{"compound": "2H-AlN", "system": "nitrogen-site chlorine, charge -1, spin 1/2, about Cs symmetry, nucleus: Cl with 4 Al at 2.10 to 2.36 Å, part of the defect, 2.31 Å from the atom with the most spin", "method": "HSE06", "net spin on the atom (in its Voronoi cell) [electrons]": 0.071, "net p spin on the atom (in its PAW sphere) [electrons]": 0.023, "net d spin on the atom (in its PAW sphere) [electrons]": 0.017}
{"compound": "Si–C bond cleavage in the SiC or SiCO cluster model Si(OH)₃-CH₂SiH₃ by F⁻ in aqueous solution", "system": "1 further explicit water, etchant at 1 mol/L, associative path", "method": "r2SCAN-D4/SMD//B3LYP-D4", "remark": "this method missed its lab check; the change with temperature is unreliable; B3LYP-D4 and ωB97M-V disagree, so the saddle may be misplaced; with so few waters the separated reactants lie too high, so the etchant seems too reactive", "log10 of the Eyring rate per bond in s⁻¹ (80 °C, 1 mol/L of etchant)": -2.3}
{"compound": "gaseous AuO⁻", "system": "singlet, anion of: gold monoxide", "method": "ωB97M-V//ωB97X-D3(BJ)", "electronic energy of the triplet relative to the singlet [eV]": 0.26}
{"compound": "transition state of the first step in aqueous-phase Si-Sn cleavage of the SiGeSn model compound SiF₃-SnH₃ by H2O", "system": "3 further explicit waters, in pure water, associative path; at this point: Si-O forms", "method": "ωB97M-V/SMD//B3LYP-D4", "Si-Sn Wiberg bond order (bond to the leaving group)": 0.90, "intrinsic atomic orbital charge on the central Si [e]": 1.57, "intrinsic atomic orbital charge on the leaving Sn [e]": 0.48, "Si-O Wiberg bond order (forming bond)": 0.24}
{"compound": "a-InGaZnO (In:Ga:Zn = 1:4:1)", "system": "In atom (bonded to 5 O; 2.84 Å from the defect) at an O vacancy (charge +2; the missing O was bonded to 3 Ga; nearest metals Ga at 1.8 Å, Ga at 2.1 Å, Ga at 2.3 Å, In at 2.8 Å and Ga at 3.3 Å)", "method": "r²SCAN", "remark": "such values missed their lab check, which had only other elements; a learned potential made the glass; includes a lasting rearrangement of the glass", "quadrupole coupling C_Q of ¹¹⁵In [MHz]": -95, "field-gradient asymmetry η": 0.86}
{"compound": "AlN (wurtzite), La content 16.7% of cation sites", "system": "(0001) film, +3% biaxial strain, one Al₄₀La₈N₄₈ SQS", "method": "r2SCAN+rVV10", "volume per cation site [Å³]": 24.60, "c/a ratio": 1.521, "mean internal parameter u": 0.3911, "mean in-plane stress (positive if tensile) [GPa]": 9.4}
{"compound": "Cu₂O(100) (native Cu oxide model, 5.6 bridging OH/nm²) vs. a-SiO₂ (4.1 OH/nm²)", "system": "initial uptake of tricarbonyl(trimethylenemethane)ruthenium after the inhibitor ethanol (100 Pa; a full layer wherever it stays), P_prec = 10 Pa", "method": "transition-state theory on rev-vdW-DF2//r2SCAN+rVV10 (no better than guessing on published processes)", "remark": "this method missed its lab check on sticking probabilities; first steps on ideal surfaces, not a film's selectivity; one patch of a glass that a learned potential made; the reference surface relaxed to a lower form; the slab has a lower form; this approach missed its lab check on selectivity; uptake on oxidised Cu may be too low", "log10 of the uptake rate on oxidised Cu over that on SiO2 (150 °C)": -42.5}
{"compound": "near-interfacial oxygen vacancy in the GeO₂/Ge(001) system", "system": "2.5 Å deep in amorphous GeO₂ measured from interface 2, site bonded to 2 Ge atoms, Fermi level at the VBM of Ge, O₂ molecules as reservoir", "method": "HISS", "remark": "one site in one model; not converged with the cell's size; not checked against measurements", "formation energy (charge +1) [eV]": 4.54}
{"compound": "body-centered cubic Mo", "system": "iron substitutional", "method": "RPBE", "remark": "the same calculation in PBEsol missed its lab check", "isotropic principal value of the elastic dipole (positive if it expands the crystal) [eV]": -4.8}
{"compound": "the gas-phase reaction BMe2(OiPr) → BMe2(OH) + propene", "method": "transition-state theory on CCSD(T)//PBE0-D3(BJ)", "remark": "not checked against measurements", "log10 of the high-pressure rate constant in s⁻¹ (200 °C)": -15.1, "log10 of the high-pressure rate constant in s⁻¹ (300 °C)": -10.1, "log10 of the high-pressure rate constant in s⁻¹ (400 °C)": -6.5}
{"compound": "diamond cubic Si", "system": "tantalum interstitial, charge +2, spin 3/2, about Td symmetry, nucleus: Si with 4 Si at 2.35 to 2.44 Å and 1 Ta at 2.79 Å, 2.79 Å from the atom with the most spin, mean of 6 alike", "method": "DD-PBE0 on HSE06 geometries", "remark": "sensitive to the k-mesh", "net spin on the atom (in its Voronoi cell) [electrons]": 0.132}
{"compound": "cyclo[C(C)CCHCHCH]* → CCHCHCHCC* on the Al/Ni-terminated (110) surface of NiAl", "method": "RPBE//rev-vdW-DF2", "activation barrier from the adsorbed reactant [eV]": 0.50}
{"compound": "S substituting for Si at the (211) twin boundary in C11b WSi2", "system": "one solute atom per 0.85 nm²", "method": "RPBE", "remark": "not checked against measurements", "Rice-Wang change in the work of separation per solute atom (negative if embrittling) (solute at its most stable site on either fracture surface) [eV]": -1.75}
{"compound": "B–H bond scission of BH* to B* + H* over Rh(111)", "method": "RPBE//rev-vdW-DF2", "remark": "not checked against measurements", "reaction energy (each species adsorbed separately) [eV]": 0.28}
{"compound": "unsupported (110) nanosheet comprising 8 cationic layers of orthorhombic Pca21-ZrO₂", "system": "polar axis: c, adsorbed HF: 3 per face, cell area: 37 Å²", "method": "r2SCAN+rVV10", "remark": "not checked against measurements", "mean bond length of F bound to 1 cation (at the surface) [Å]": 1.98, "mean Bader charge of F bound to 1 cation (at the surface) [e]": -0.74, "mean bond length of F bound to 2 cations (at the surface) [Å]": 2.18, "mean Bader charge of F bound to 2 cations (at the surface) [e]": -0.78, "mean bond length of O bound to 3 cations (at the surface) [Å]": 2.10, "mean Bader charge of O bound to 3 cations (at the surface) [e]": -1.31}
{"compound": "the aqueous equilibrium [Zn(OH)(H2O)5]⁺ ⇌ [Zn(OH)2(H2O)3] + H2O + H⁺", "method": "r2SCAN-D4/SMD//B3LYP-D4 with 12 explicit outer waters", "remark": "the same calculation in ωB97M-V/SMD missed its lab check; the method's mean absolute error on like measurements is 2.6 log units", "pKa at 25 °C": 7.3}
{"compound": "TaCp(CO)2 adsorbed on N-terminated ε-TaN(10-11)", "method": "rev-vdW-DF2", "remark": "this method missed its lab check", "formation energy (against Ta(s), CH4(g), H2O(g) and H2(g)) [eV]": 4.91}
{"compound": "dipolar dissociation (DD) channel e⁻ + ZrCl(NH₂)₂ → Cl⁻ + [Zr(NH₂)₂]⁺ + e⁻ (gas phase)", "method": "PBE0-D3(BJ)//ωB97X-D3(BJ)", "remark": "not checked against measurements", "thermochemical threshold energy at 0 K [eV]": 7.88}
{"compound": "a-InGaZnO (In:Ga:Zn = 3:1:1)", "system": "O atom (bonded to 2 In and 2 Ga; 3.99 Å from the defect) at interstitial H (charge -1; as H on metal; nearest metals In at 2.0 Å, In at 2.0 Å, In at 2.8 Å, In at 2.9 Å and In at 3.0 Å)", "method": "r²SCAN", "remark": "not checked against measurements; a learned potential made the glass; usually not the lowest form at this charge; includes a lasting rearrangement of the glass; without the cell's charged background, about 0.2 eV higher per unit of positive charge; with the core hole its sign may differ", "initial-state O 1s binding-energy shift (relative to its element's mean in the defect-free film) [eV]": -0.12, "initial-state O 1s binding-energy shift (relative to the same atom without the defect) [eV]": -0.08}
{"compound": "aqueous equilibrium [Cu(CN)3]²⁻ + CN⁻ ⇌ [Cu(CN)4]³⁻", "system": "ligand, in any protonation state: cyanide", "method": "r2SCAN-D4/SMD//B3LYP-D4 with 12 explicit outer waters", "remark": "the same calculation in ωB97M-V/SMD missed its lab check; the method's mean absolute error on like measurements is 1.9 log units", "log10 of the binding constant at 25 °C": 2.4}
{"compound": "α-cristobalite SiO₂(101) surface with 4.9 single silanol groups per nm²", "system": "band of the C-C stretch of CH bonded to two C and Hf (mixed with the bend of CH bonded to two C and Hf; the highest in wavenumber of 3 such; 2 modes per cell) at the reacting site after the step O-H* + Hf(MeCp)2Me(OMe) → O-Hf(MeCp)2(OMe)* + CH4, 1.6 nm² per periodic cell", "method": "r2SCAN+rVV10", "remark": "such values missed their lab check in r2SCAN+rVV10; the product may have lower forms", "harmonic wavenumber (intensity-weighted mean) [cm-1]": 1526, "harmonic wavenumber with D in place of H [cm-1]": 1485}
{"compound": "the reaction CHCHCH* → CHCHC* + H* on Al-terminated RuAl(100)", "method": "harmonic transition-state theory on rev-vdW-DF2", "remark": "this method missed its lab check on barriers", "log10 of the forward rate constant in s⁻¹ (200 °C)": -2.1, "log10 of the forward rate constant in s⁻¹ (300 °C)": 0.6, "log10 of the forward rate constant in s⁻¹ (400 °C)": 2.4, "log10 of the backward rate constant in s⁻¹ (300 °C, per site at unit coverages)": 6.6}
{"compound": "surface dissociation step CH₃N(C)CH₂CH* + * → CH₃N(C)CH₂C* + H* on Al/Co-terminated CoAl(110)", "method": "RPBE//rev-vdW-DF2", "remark": "the program warned about an electronic state", "activation barrier from the adsorbed reactant [eV]": 0.12}
{"compound": "GaCl₂(H₂O)–NH₂ + H2O (aqueous Ga–N cleavage, GaN cluster model)", "system": "hydrolyzed in pure water, 3 more waters included explicitly", "method": "PBE0-D3(BJ)/SMD//B3LYP-D4", "remark": "this method missed its lab check; the metal has fewer neighbors than in many solids, so may react far more easily than its film; the metal may hold too few waters; ωB97M-V's barriers on metals are below measured ones", "Gibbs energy barrier at 25 °C (largest rise from the reactants or any minimum reached first) [kJ/mol]": 50.3, "log10 of the Eyring rate per bond in s⁻¹ (25 °C, in pure water)": 4.0}
{"compound": "cubic Cu", "space_group": "Fm3̄m", "system": "Mn_Cu-N_i pair, 108-atom host supercell", "method": "r²SCAN", "remark": "not checked against measurements; only an order of magnitude, with no vibrational entropy", "log10 of the equilibrium pairing constant (the pairs' concentration over the product of the lone atoms', all per host atom, in dilute solution at 100 °C)": 8.5, "log10 of the equilibrium pairing constant (the pairs' concentration over the product of the lone atoms', all per host atom, in dilute solution at 400 °C)": 5.1}
{"compound": "clean NiSi(010) (Pnma setting, b the shortest axis)", "system": "C atom (bonded to H and 2 C, and to Ni of the surface) of intact adsorbed thiophene, areal coverage of 0.89 per square nanometer", "method": "PBEsol ΔSCF on r2SCAN+rVV10 geometries", "remark": "not checked against measurements; the thin slab distorts; the surface is metastable, as it has a lower form", "core-level C 1s binding-energy shift (relative to C bonded to H and 2 C in gaseous thiophene, after adding the adsorbate-free surface's work function) [eV]": -1.07}
{"compound": "initially bare diamond(100), with symmetric dimers (2×1), after adsorbing 4.0 H per nm²", "system": "1.01 nm² cell", "method": "r2SCAN+rVV10", "remark": "r2SCAN+rVV10's magnetism here may be an artefact; this method missed its lab check on level shifts", "highest occupied level of the slab (relative to vacuum) [eV]": -5.41, "lowest unoccupied level of the slab (relative to vacuum) [eV]": -3.54}
{"compound": "IrCl* → Ir* + Cl* on the Si-terminated IrSi(011) surface (b < a < c setting)", "method": "optB88-vdW//rev-vdW-DF2", "remark": "the same calculation in rev-vdW-DF2 missed its lab check", "activation barrier from the adsorbed reactant [eV]": 0.34}
{"compound": "a-InZnO (In:Zn = 2:1)", "system": "In atom (bonded to 6 O; 3.52 Å from the defect) at an O vacancy holding two H (charge 0; as two H on metals; the missing O was bonded to 4 In; nearest metals In at 2.1 Å, In at 2.2 Å, In at 2.7 Å, In at 3.0 Å and In at 3.5 Å)", "method": "r²SCAN", "remark": "not checked against measurements; a learned potential made the glass; the structure isn't a minimum in HSE06; with the core hole its sign may differ", "initial-state In 1s binding-energy shift (relative to its element's mean in the defect-free film) [eV]": 0.05, "initial-state In 1s binding-energy shift (relative to the same atom without the defect) [eV]": 0.04}
{"compound": "amorphous InGaZnO₄", "system": "Ga atom (bonded to 4 O; 2.72 Å from the defect) at interstitial H (charge -1; as H on metal; nearest metals Zn at 1.6 Å, Ga at 1.8 Å, Ga at 2.7 Å, In at 3.1 Å and Ga at 3.3 Å)", "method": "r²SCAN", "remark": "not checked against measurements; a learned potential made the glass; usually not the lowest form at this charge; without the cell's charged background, about 0.2 eV higher per unit of positive charge; with the core hole its sign may differ", "initial-state Ga 1s binding-energy shift (relative to its element's mean in the defect-free film) [eV]": 0.01, "initial-state Ga 1s binding-energy shift (relative to the same atom without the defect) [eV]": -0.07}
{"compound": "a-InZnO (In:Zn = 5:1)", "system": "In atom (bonded to 5 O; 3.72 Å from the defect) at an O vacancy (charge 0; the missing O was bonded to 1 In and 2 Zn; nearest metals In at 1.7 Å, Zn at 1.7 Å, Zn at 2.6 Å, In at 3.5 Å and In at 3.6 Å)", "method": "LAK on r2SCAN geometries", "remark": "such values missed their lab check, which had only other elements; a learned potential made the glass", "quadrupole coupling C_Q of ¹¹⁵In [MHz]": 221}
{"compound": "an O vacancy with 2 Al in place of 2 Hf beside it near the interface of monoclinic HfO2(001) on amorphous SiO2", "system": "0.7 Å into the monoclinic HfO2 from interface 1", "method": "HISS", "remark": "one site in one model; shallow levels aren't counted", "stable charge with the Fermi level at the VBM of monoclinic HfO2 [e]": 2, "stable charge with the Fermi level at the CBM of monoclinic HfO2 [e]": -2}